Within r2SCAN, Ca$_{2}$Rh$_{4}$GaAs$_{3}$ (space group P-4m2) is found to have an electric field gradient V$_{zz}$ at Ca of 0.86 ×10²¹ V/m², a calcium electric field gradient (EFG) asymmetry parameter of 0.79, a modulus of the calcium nuclear quadrupole coupling e²Qq/h of 0.844 MHz, a max. NQR freq. (Ca) of 0.169 MHz, an electric field gradient V$_{zz}$ at Ga of -5.22 ×10²¹ V/m² and a gallium electric field gradient (EFG) asymmetry parameter of 0.00.
Within r2SCAN, Zr$_{5}$FePt$_{2}$ (space group Pbam) is found to have an electric field gradient V$_{zz}$ at Fe of 14.2 ×10²¹ V/m² and an iron electric field gradient (EFG) asymmetry parameter of 0.53.
LaYMg (space group I4mm) was studied in r2SCAN, where its electric field gradient V$_{zz}$ at La equals -7.19 ×10²¹ V/m², its lanthanum electric field gradient (EFG) asymmetry parameter equals 0.00, its modulus of the lanthanum nuclear quadrupole coupling e²Qq/h equals 35.8 MHz, its max. NQR freq. (La) equals 7.67 MHz, its electric field gradient V$_{zz}$ at Y equals 2.30 ×10²¹ V/m² and its yttrium electric field gradient (EFG) asymmetry parameter equals 0.00.
Within r2SCAN, SrPdSi2 (space group Cmcm) is found to have an electric field gradient V$_{zz}$ at Sr of 2.77 ×10²¹ V/m², a strontium electric field gradient (EFG) asymmetry parameter of 0.38, a modulus of the strontium nuclear quadrupole coupling e²Qq/h of 20.4 MHz, a max. NQR freq. (Sr) of 3.37 MHz, an electric field gradient V$_{zz}$ at Pd of -4.37 ×10²¹ V/m² and a palladium electric field gradient (EFG) asymmetry parameter of 0.72.
Mn2Ge (space group Pnma) was studied in r2SCAN, where its electric field gradient V$_{zz}$ at Ge equals 6.27 ×10²¹ V/m², its germanium electric field gradient (EFG) asymmetry parameter equals 0.39, its modulus of the germanium nuclear quadrupole coupling e²Qq/h equals 29.7 MHz and its max. NQR freq. (Ge) equals 4.89 MHz.
Sr$_{2}$SnAs$_{2}$ (space group P4/mbm) was studied in r2SCAN+rVV10, where its electric field gradient V$_{zz}$ at Sr equals 2.39 ×10²¹ V/m², its strontium electric field gradient (EFG) asymmetry parameter equals 0.15, its modulus of the strontium nuclear quadrupole coupling e²Qq/h equals 17.6 MHz, its max. NQR freq. (Sr) equals 2.93 MHz, its electric field gradient V$_{zz}$ at Sn equals -26.4 ×10²¹ V/m² and its tin electric field gradient (EFG) asymmetry parameter equals 0.00.
Within r2SCAN, Sr$_{2}$Pt$_{6}$AlB (space group R-3m) is found to have an electric field gradient V$_{zz}$ at Sr of 1.81 ×10²¹ V/m², a strontium electric field gradient (EFG) asymmetry parameter of 0.00, a modulus of the strontium nuclear quadrupole coupling e²Qq/h of 13.3 MHz, a max. NQR freq. (Sr) of 2.22 MHz, an electric field gradient V$_{zz}$ at Al of -4.45 ×10²¹ V/m² and an aluminum electric field gradient (EFG) asymmetry parameter of 0.00.
Within r2SCAN, Sr$_{2}$NpHfS$_{6}$ (space group P2$_{1}$/c) is found to have an electric field gradient V$_{zz}$ at Sr of -3.32 ×10²¹ V/m², a strontium electric field gradient (EFG) asymmetry parameter of 0.33, a modulus of the strontium nuclear quadrupole coupling e²Qq/h of 24.5 MHz, a max. NQR freq. (Sr) of 4.05 MHz, an electric field gradient V$_{zz}$ at Hf of 4.66 ×10²¹ V/m² and a hafnium electric field gradient (EFG) asymmetry parameter of 0.49.